First-principles data

* monoclinic Hf<sub>2</sub>Ti<sub>4</sub>PdSb (space group Pm, monoclinic): GGA-PBEsol formation energy -0.36 eV per atom